{"compound": "At6Cs2LaLi", "space_group": "Fm-3m", "method": "r2SCAN+rVV10", "electric field gradient (EFG) V_zz at cesium nuclei [×10²¹ V/m²]": 0.00, "electric field gradient (EFG) V_zz at lithium nuclei [×10²¹ V/m²]": 0.00, "electric field gradient (EFG) V_zz at lanthanum nuclei [×10²¹ V/m²]": 0.00, "electric field gradient (EFG) V_zz at astatine nuclei [×10²¹ V/m²]": 22.6, "At-site field-gradient asymmetry parameter": 0.00}
{"compound": "Sr3Pd2Cu", "space_group": "Pnma", "method": "DFT-r2SCAN", "electric field gradient (EFG) V_zz at copper nuclei [×10²¹ V/m²]": 5.51, "Cu-site field-gradient asymmetry parameter": 0.05, "Cu quadrupolar coupling magnitude [MHz]": 29.3, "highest NQR transition frequency for Cu [MHz]": 14.7}
{"compound": "Fe3CoAs4", "space_group": "Pm", "method": "DFT-r2SCAN", "electric field gradient (EFG) V_zz at cobalt nuclei [×10²¹ V/m²]": 0.75, "Co-site field-gradient asymmetry parameter": 0.64, "Co quadrupolar coupling magnitude [MHz]": 7.62, "highest NQR transition frequency for Co [MHz]": 1.56}
{"compound": "Cl2CuF2K2", "space_group": "Cmce", "method": "r2SCAN+U", "electric field gradient (EFG) V_zz at fluorine nuclei [×10²¹ V/m²]": 10.7, "F-site field-gradient asymmetry parameter": 0.28}
{"compound": "RbCe(SO4)2·H2O", "space_group": "P21/c", "method": "r2SCAN+U", "electric field gradient (EFG) V_zz at rubidium nuclei [×10²¹ V/m²]": -4.30, "Rb-site field-gradient asymmetry parameter": 0.41, "Rb quadrupolar coupling magnitude [MHz]": 13.9, "highest NQR transition frequency for Rb [MHz]": 7.13}
{"compound": "Ba2O16Ti7", "space_group": "R-3", "method": "DFT-r2SCAN", "electric field gradient (EFG) V_zz at barium nuclei [×10²¹ V/m²]": -14.3, "Ba-site field-gradient asymmetry parameter": 0.00, "Ba quadrupolar coupling magnitude [MHz]": 81.5, "highest NQR transition frequency for Ba [MHz]": 40.7}
{"compound": "GaN2Ti7", "space_group": "Fm-3m", "method": "DFT-r2SCAN", "electric field gradient (EFG) V_zz at gallium nuclei [×10²¹ V/m²]": 0.00, "electric field gradient (EFG) V_zz at nitrogen nuclei [×10²¹ V/m²]": 0.00}
{"compound": "Hf3Zr2Rh2", "space_group": "C2/m", "method": "DFT-r2SCAN", "electric field gradient (EFG) V_zz at zirconium nuclei [×10²¹ V/m²]": 3.49, "Zr-site field-gradient asymmetry parameter": 0.59, "Zr quadrupolar coupling magnitude [MHz]": 14.8, "highest NQR transition frequency for Zr [MHz]": 4.20, "electric field gradient (EFG) V_zz at rhodium nuclei [×10²¹ V/m²]": 10.1, "Rh-site field-gradient asymmetry parameter": 0.66}
{"compound": "Au2Mg3Pd2", "space_group": "C2/m", "method": "DFT-r2SCAN", "electric field gradient (EFG) V_zz at palladium nuclei [×10²¹ V/m²]": -2.05, "Pd-site field-gradient asymmetry parameter": 0.84, "Pd quadrupolar coupling magnitude [MHz]": 32.7, "highest NQR transition frequency for Pd [MHz]": 8.88}
{"compound": "Si2BP", "space_group": "I-42d", "method": "DFT-r2SCAN", "electric field gradient (EFG) V_zz at phosphorus nuclei [×10²¹ V/m²]": -0.49, "P-site field-gradient asymmetry parameter": 0.00}
{"compound": "FeNi2", "space_group": "Pnma", "method": "DFT-r2SCAN", "electric field gradient (EFG) V_zz at iron nuclei [×10²¹ V/m²]": -0.96, "Fe-site field-gradient asymmetry parameter": 0.78}
{"compound": "cementite (Fe3C)", "space_group": "Pnma", "method": "DFT-r2SCAN", "electric field gradient (EFG) V_zz at carbon nuclei [×10²¹ V/m²]": -0.86, "C-site field-gradient asymmetry parameter": 0.51}